Computed values

At the HSE12s level, a neutral zirconium vacancy (site 2 of 2) in N<sub>4</sub>ZnZr<sub>8</sub> (space group No. 2) (26-atom host supercell) shows an average DOS within approximately ±0.4 eV of the Fermi level of 0.471 states/eV per atom.